Computed values

DFT-PBEsol gives BaO2 (I41/amd) (remark: doubtful: a missing or small moment may come from starting with too little spin, or none) a DOS within ~0.2 eV of EF of 1.336 states/eV per atom and a relative energy E_rel (reference: I4/mmm structure) of 984.6 meV per atom.
DFT-PBEsol predicts that Rh4NiAu (P4/mmm, #123) has a DOS within ~0.2 eV of EF of 1.654 states/eV per atom, a Voigt–Reuss–Hill shear modulus of 107.9 GPa, a Hill Young's modulus EH of 283.2 GPa, a c11 of 419.4 GPa, a c12 of 154.6 GPa and a c13 of 202.3 GPa.
DFT-r2SCAN gives CrSnO2 (P6_3/mmc, #194) ((11-20)-plane biaxial strain: +1.5%, cell clamped out of plane) a DOS within ~0.2 eV of EF of 0.103 states/eV per atom, a spin polarisation in the vicinity of the Fermi level of 5.45 %, a largest atomic spin magnetic moment of 2.646 Bohr magnetons, an energy difference ΔE with respect to the unstrained lattice of 6.280 meV per atom and an average in-plane normal stress (+ tensile, − compressive) of 4.971 GPa.
DFT-PBEsol predicts that Fe6AlGe (P4/mmm, #123) has a DOS within ~0.2 eV of EF of 0.552 states/eV per atom, a spin polarisation in the vicinity of the Fermi level of -53.36 %, a Voigt–Reuss–Hill shear modulus of 79.31 GPa, a Hill Young's modulus EH of 210.2 GPa, a c11 of 245.1 GPa and a c12 of 179.2 GPa.
DFT-PBEsol gives Au3In (Pmmn, #59) (-3% strain applied along the [001] axis) a DOS within ~0.2 eV of EF of 0.328 states/eV per atom and a tension-positive uniaxial stress of -1.882 GPa.
DFT (LDA) gives Cu3Sn (P6_3/mmc, #194) (+2% (0001) biaxial strain) a DOS within ~0.2 eV of EF of 0.274 states/eV per atom and an average in-plane normal stress (+ tensile, − compressive) of 3.263 GPa.
DFT-r2SCAN predicts that DyIrSi3 (I4mm, #107) has a DOS within ~0.2 eV of EF of 0.606 states/eV per atom, a spin polarisation in the vicinity of the Fermi level of -60.67 % and a largest atomic spin magnetic moment of 4.622 Bohr magnetons. When DyIrSi3 (I4mm) is measured, the ordered moment is 8.7 μB (for Dy, average moment, incommensurate modulated structure, 161Dy Mossbauer).
DFT-PBEsol predicts that Ag5Sn (C2, #5) has a DOS within ~0.2 eV of EF of 0.273 states/eV per atom, a Voigt–Reuss–Hill shear modulus of 27.86 GPa, a Hill Young's modulus EH of 76.96 GPa, an isotropic Poisson ratio (VRH) of 0.381, a polycrystalline longitudinal elastic wave velocity vl of 3.743 km/s and a transverse acoustic velocity vT in polycrystalline form of 1.640 km/s.
optB88-vdW predicts that Na2RuBr6 (R-3, #148) has a DOS within ~0.2 eV of EF of 0.604 states/eV per atom, a spin polarisation in the vicinity of the Fermi level of -98.92 % and a largest atomic spin magnetic moment of 1.343 Bohr magnetons.
DFT (LDA) gives CoB2 (Pmmn) a DOS within ~0.2 eV of EF of 0.639 states/eV per atom.
HISS+SOC gives Hf2ZrSeTe5 (P3m1, #156) (pressure: 2 GPa) a DOS within ~0.2 eV of EF of 0.135 states/eV per atom.
r2SCAN+SOC gives YAu3B2 (P6/mmm, #191) (fixed YIr3B2 cell) a DOS within ~0.2 eV of EF of 0.445 states/eV per atom.
DFT-HSE06 predicts that MgAgZn2 (P4/mmm, #123) (fixed MgPdZn2 cell) has a DOS within ~0.2 eV of EF of 0.254 states/eV per atom and a mean Fermi velocity ⟨vF⟩ of 12.65 10⁵ m/s.
optPBE-vdW predicts that PtNiGe2Si2 (R-3m) (+2.4% uniaxial strain along [0001]) has a DOS within ~0.2 eV of EF of 0.350 states/eV per atom.
DFT-r2SCAN predicts that BaCdGa3 (I-4m2, #119) has a DOS within ~0.2 eV of EF of 0.328 states/eV per atom.
DFT (LDA) gives BaCrF6 (R-3m, #166) (-1% (0001) biaxial strain) a DOS within ~0.2 eV of EF of 0.914 states/eV per atom, a spin polarisation in the vicinity of the Fermi level of 100 % and a largest atomic spin magnetic moment of 1.857 Bohr magnetons.
LDA+SOC predicts that Ti2Cd (I4/mmm, #139) has a DOS within ~0.2 eV of EF of 0.652 states/eV per atom and a mean Fermi velocity ⟨vF⟩ of 3.006 10⁵ m/s.
DFT-PBEsol predicts that FePtNi (I4mm) (+0.8% biaxial strain in the (110) plane) has a DOS within ~0.2 eV of EF of 0.783 states/eV per atom, a mean Fermi velocity ⟨vF⟩ of 4.122 10⁵ m/s, a spin polarisation in the vicinity of the Fermi level of -45.61 %, a largest atomic spin magnetic moment of 2.809 Bohr magnetons, an energy difference ΔE with respect to the unstrained lattice of 1.306 meV per atom and an average in-plane normal stress (+ tensile, − compressive) of 2.100 GPa.
DFT-PBEsol predicts that Ta4GaC2As (P-6m2, #187) has a DOS within ~0.2 eV of EF of 0.313 states/eV per atom, a Voigt–Reuss–Hill shear modulus of 125.2 GPa, a Hill Young's modulus EH of 315.9 GPa, a c11 of 356.2 GPa, a c12 of 115.2 GPa and a c13 of 179.0 GPa.
DFT-PBEsol predicts that Ir2Cu2Rh (C2/m, #12) (remark: doubtful: it relaxed to a cell whose proportions differ from the given one's by over 8%) has a DOS within ~0.2 eV of EF of 0.971 states/eV per atom, a Voigt–Reuss–Hill shear modulus of 127.1 GPa, a Hill Young's modulus EH of 329.2 GPa, a c11 of 508.0 GPa, a c12 of 177.6 GPa and a c13 of 154.5 GPa.
DFT-r2SCAN predicts that NbRh2Hg (I4/mmm, #139) (+1% (001) biaxial strain) has a DOS within ~0.2 eV of EF of 0.407 states/eV per atom, a mean Fermi velocity ⟨vF⟩ of 5.581 10⁵ m/s, an energy difference ΔE with respect to the unstrained lattice of 2.097 meV per atom and an average in-plane normal stress (+ tensile, − compressive) of 2.113 GPa.
HSEsol predicts that PdCu2In (P4/mmm, #123) has a DOS within ~0.2 eV of EF of 0.303 states/eV per atom and a mean Fermi velocity ⟨vF⟩ of 9.358 10⁵ m/s.
r2SCAN+rVV10 gives laitakarite (Bi4Se2S) (pressure: 4.5 GPa) a DOS within ~0.2 eV of EF of 0.076 states/eV per atom.
DFT (LDA) gives cubic Ni4N a DOS within ~0.2 eV of EF of 1.627 states/eV per atom, a spin polarisation in the vicinity of the Fermi level of -32.02 % and a largest atomic spin magnetic moment of 0.576 Bohr magnetons.
vdW-DF3-opt1 predicts that Al2Ga2P2NSb (Pmm2, #25) has a DOS within ~0.2 eV of EF of 0.109 states/eV per atom.
DFT (LDA) predicts that Sc2ZrN3 (Immm, #71) has a DOS within ~0.2 eV of EF of 0.181 states/eV per atom.
TPSS predicts that Ga3NPSb (P3m1) (at 8 GPa) (remark: doubtful) has a DOS within ~0.2 eV of EF of 0.213 states/eV per atom.
vdW-DF3-opt1 gives Si2CGe (P3m1, #156) a DOS within ~0.2 eV of EF of 0.222 states/eV per atom and a mean Fermi velocity ⟨vF⟩ of 4.871 10⁵ m/s.
DFT-HSE06 gives CaLaAl2Si2 (P-3m1, #164) a DOS within ~0.2 eV of EF of 0.390 states/eV per atom, a Voigt–Reuss–Hill shear modulus of 50.16 GPa, a Hill Young's modulus EH of 120.5 GPa, a c11 of 171.3 GPa, a c12 of 50.68 GPa and a c13 of 35.68 GPa.
DFT (LDA) predicts that Nb5Fe (P4/mmm, #123) has a DOS within ~0.2 eV of EF of 0.958 states/eV per atom, a spin polarisation in the vicinity of the Fermi level of 1.98 % and a largest atomic spin magnetic moment of 0.501 Bohr magnetons.
DFT-HSE06 predicts that Mo7Cu (P4/mmm) has a DOS within ~0.2 eV of EF of 0.663 states/eV per atom.
r2SCAN+SOC gives Sc4Ir2Cu (R-3m) a DOS within ~0.2 eV of EF of 0.603 states/eV per atom.